{"compound": "ZnGa₄GeN₆", "space_group": "Cm, No. 8", "system": "point defect Va(Ga)× (site 2 of 2), supercell size: 36 atoms", "method": "r²SCAN", "mean radial displacement of the defect's first coordination shell (positive outward) [angstrom]": 0.160, "max. displacement of host atoms [angstrom]": 0.198}
{"compound": "Sc₂BiO₂", "space_group": "I4/mmm, No. 139", "system": "(101) surface plane, 3.5 Å slab", "method": "HSE12", "computed VBM–CBM gap [eV]": 0.00}
{"compound": "Li₂CaZrAs₄", "space_group": "P4mm, No. 99", "method": "PET-OMAD-S (machine-learned potential)", "bulk modulus B0 [GPa]": 65}
{"compound": "β-Co2As2O7", "space_group": "C2/m", "system": "(110) surface, 14.9 Å film", "method": "HSE", "remark": "doubtful: the cells may differ in a second way, such as a distortion that only some of them made, so their differences needn't come from the stated change", "electron affinity (EA) [eV]": 4.10}
{"compound": "BaPt₄In₆", "space_group": "I-42m, No. 121", "system": "(100) surface plane, 10.6 Å slab", "method": "r²SCAN", "electronic density of states near the Fermi level (within about 0.2 eV) [states/eV per atom]": 0.514}
{"compound": "BaBi₂O₆", "space_group": "P-31m, No. 162", "method": "GGA-PBEsol", "remark": "doubtful", "directionally averaged hole effective mass (harmonic mean) [m₀]": 3.313}
{"compound": "Zr₅Ge₄", "space_group": "P6₃/mcm, No. 193", "system": "point defect Nb(Zr) (8-fold site), sublattice concentration 1/20", "method": "GGA-PBEsol", "electronic density of states near the Fermi level (within about 0.4 eV) [states/eV per atom]": 0.464}
{"compound": "La₃Ga", "space_group": "P6₃/mmc, No. 194", "system": "point defect Al(Ga), sublattice concentration 1/6", "method": "r²SCAN", "a-axis lattice constant [angstrom]": 7.232, "c lattice constant [angstrom]": 5.333, "average distance from the dopant site to its 12 nearest neighbors [angstrom]": 3.420, "ΔV_atom/V_atom [%]": 0.574}
{"compound": "TaAs", "space_group": "Pnma", "method": "r²SCAN", "electronic density of states near the Fermi level (within about 0.4 eV) [states/eV per atom]": 0.358}
{"compound": "Rh₅PtNi₂", "space_group": "Cm, No. 8", "method": "PET-OMat-S (machine-learned potential)", "θD from elastic constants [K]": 413.1}
{"compound": "Au₅Sn₄", "space_group": "I4/m, No. 87", "method": "OFR2", "electronic density of states near the Fermi level (within about 0.2 eV) [states/eV per atom]": 0.420}
{"compound": "HfPtPb", "system": "slab cut parallel to the (110) plane, with a thickness of about 11 Å", "method": "SOGGA", "vacuum work function [eV]": 4.23}
{"compound": "TiTa₂Ru₄Al", "system": "slab cut parallel to the (110) plane, about 9 Å thick, with iridium in place of the outermost aluminum", "method": "HISS", "electronic density of states near the Fermi level (within about 0.2 eV) [states/eV per atom]": 0.431}
{"compound": "HgSbP", "space_group": "P3m1, No. 156", "method": "EV93", "electronic density of states near the Fermi level (within about 0.2 eV) [states/eV per atom]": 0.294, "Fermi velocity averaged over the Fermi surface [10⁵ m/s]": 9.209}
{"compound": "Ti₂Mn₄Al₃", "space_group": "P-3m1, No. 164", "system": "point defect Ti(Al)× (next to 8 Mn and 6 Ti), supercell size: 36 atoms", "method": "r²SCAN", "remark": "doubtful", "electronic density of states near the Fermi level (within about 0.4 eV) [states/eV per atom]": 0.487, "spin polarization near EF [%]": -52.24, "M_tot per cell [μ_B]": 14.93, "maximum local spin moment [μ_B]": 2.796}
{"compound": "Ge", "space_group": "P43212", "system": "Re substituting for Ge (site 1 of 2), 1 in 48", "method": "HSE", "a-axis lattice constant [angstrom]": 5.940, "c lattice constant [angstrom]": 7.068, "average distance from the dopant site to its 4 nearest neighbors [angstrom]": 2.464, "ΔV_atom/V_atom [%]": -0.266}